* β-Si3N4 in P6_3/m, no. 176, point defect Ge_Si, charge -2, Ge relaxed off the site, like an interstitial beside a vacancy: GGA-PBEsol (remark: its small supercell probably lowers the symmetry) on-site force constant of Ge along the softest direction 11.8 eV/Å², intermediate principal on-site spring constant k_mid of germanium 12.3 eV/Å², on-site IFC of Ge (stiffest axis) 21.0 eV/Å²
* MgO in Fm-3m, Ge on Mg's site, neutral: GGA-PBEsol diagonal element of the isotropic on-site force-constant matrix of Ge 11.2 eV/Å²
* zinc-blende GeSi in F-43m, ordered model: r²SCAN diagonal element of the isotropic on-site force-constant matrix of Ge 12.7 eV/Å²
* zinc-blende GaP in F-43m, Ge on P's site, charge -1: HSE06 diagonal element of the isotropic on-site force-constant matrix of Ge 14.1 eV/Å²